First-principles data

| compound | space group | theory | remark | highest zone-center phonon [cm-1] |
|---|---|---|---|---|
| rhombohedral Pt | R-3m | HSE06 | without LO-TO splitting | 155 |
| tetragonal BaAuZn2Si | I4mm | HSE06 | without LO-TO splitting | 264 |